DFT results

One CO molecule in a-GeSe2 (saddle-point configuration at one amorphous cell's bottleneck, nearest atom 2.44 Å from the bottleneck center in the gas-free matrix, minimum penetrant–matrix distance C–Se 2.56 Å) was studied in r2SCAN+rVV10 (remark: a learned potential made the glass; a lower path may be missing), where its harmonic wavenumber of the guest with the glass held still (highest mode) equals 2030 cm-1, its harmonic wavenumber of the guest with the glass held still (2nd highest mode) equals 330 cm-1, its harmonic wavenumber of the guest with the glass held still (3rd highest mode) equals 200 cm-1, its harmonic wavenumber of the guest with the glass held still (4th highest mode) equals 190 cm-1 and its harmonic wavenumber of the guest with the glass held still (5th highest mode) equals 160 cm-1. Within r2SCAN+rVV10, one CH4 molecule in a-TiSi2O6 (static, min.-energy site, 1 cell, d(center–nearest atom) = 3.01 Å in pristine glass, min. contact d(H···O) = 2.42 Å) (remark: a learned potential made the glass) is found to have a harmonic wavenumber of the guest with the glass held still (7th highest mode) of 1320 cm-1, a harmonic wavenumber of the guest with the glass held still (8th highest mode) of 1310 cm-1, a harmonic wavenumber of the guest with the glass held still (9th highest mode) of 1310 cm-1, a harmonic wavenumber of the guest with the glass held still (10th highest mode) of 240 cm-1, a harmonic wavenumber of the guest with the glass held still (11th highest mode) of 180 cm-1 and a harmonic wavenumber of the guest with the glass held still (12th highest mode) of 180 cm-1. Within r2SCAN+rVV10, one H2 molecule in Si52N56H16 model of Si-rich a-SiN:H with 13% hydrogen content (TS structure, migration bottleneck in one model cell, d(center–nearest atom) = 1.35 Å in the pristine glass, shortest contact r(H···H) = 1.55 Å) (remark: the glass is a bond-switching model; what the saddle joins is unconfirmed; a lower path may be missing; the top is approximate, as no saddle converged) is found to have a harmonic wavenumber of the guest with the glass held still (highest mode) of 4380 cm-1, a harmonic wavenumber of the guest with the glass held still (2nd highest mode) of 1060 cm-1, a harmonic wavenumber of the guest with the glass held still (3rd highest mode) of 840 cm-1, a harmonic wavenumber of the guest with the glass held still (4th highest mode) of 680 cm-1 and a harmonic wavenumber of the guest with the glass held still (5th highest mode) of 550 cm-1. One He atom in amorphous SiO_x (x = 1.75) in a supercell of composition Si40O70 (at one cell's bottleneck, in a ring of 8 Si and 7 O atoms, centred 2.25 Å from the nearest atom of the undisturbed glass, closest contact He to O 2.35 Å, at the transition state) was studied in r2SCAN+rVV10 (remark: the glass is a bond-switching model), where its harmonic wavenumber of the guest with the glass held still (highest mode) equals 390 cm-1 and its harmonic wavenumber of the guest with the glass held still (2nd highest mode) equals 350 cm-1. One HF molecule in SiO2 glass of ordinary density modelled by the bond-switching method (static, min.-energy site, 1 cell, d(center–nearest atom) = 2.64 Å in pristine glass, min. contact d(H···O) = 1.75 Å) was studied in r2SCAN+rVV10 (remark: the glass is a bond-switching model), where its harmonic wavenumber of the guest with the glass held still (highest mode) equals 3650 cm-1, its harmonic wavenumber of the guest with the glass held still (2nd highest mode) equals 710 cm-1, its harmonic wavenumber of the guest with the glass held still (3rd highest mode) equals 600 cm-1, its harmonic wavenumber of the guest with the glass held still (4th highest mode) equals 170 cm-1, its harmonic wavenumber of the guest with the glass held still (5th highest mode) equals 100 cm-1 and its harmonic wavenumber of the guest with the glass held still (6th highest mode) equals 50 cm-1. One CO2 molecule in amorphous GeS2 (at one cell's bottleneck, centred 1.87 Å from the nearest atom of the undisturbed glass, closest contact O to S 2.87 Å, at the transition state) was studied in r2SCAN+rVV10 (remark: a learned potential made the glass), where its harmonic wavenumber of the guest with the glass held still (7th highest mode) equals 150 cm-1 and its harmonic wavenumber of the guest with the glass held still (8th highest mode) equals 140 cm-1. Within r2SCAN+rVV10, one Ar atom in a-As2Se3 (static, min.-energy site, 1 cell, d(center–nearest atom) = 2.79 Å in pristine glass, min. contact d(Ar···Se) = 3.57 Å) (remark: a learned potential made the glass) is found to have a harmonic wavenumber of the guest with the glass held still (highest mode) of 70 cm-1, a harmonic wavenumber of the guest with the glass held still (2nd highest mode) of 60 cm-1 and a harmonic wavenumber of the guest with the glass held still (3rd highest mode) of 30 cm-1. One H2O molecule in amorphous Nb2O5 (at one cell's lowest site, centred 2.37 Å from the nearest atom of the undisturbed glass, closest contact H to O 1.82 Å, at rest) was studied in r2SCAN+rVV10 (remark: a learned potential made the glass; for the intact gas, which may also react with the glass), where its harmonic wavenumber of the guest with the glass held still (highest mode) equals 3620 cm-1, its harmonic wavenumber of the guest with the glass held still (2nd highest mode) equals 3400 cm-1, its harmonic wavenumber of the guest with the glass held still (3rd highest mode) equals 1570 cm-1, its harmonic wavenumber of the guest with the glass held still (4th highest mode) equals 820 cm-1, its harmonic wavenumber of the guest with the glass held still (5th highest mode) equals 700 cm-1 and its harmonic wavenumber of the guest with the glass held still (6th highest mode) equals 490 cm-1.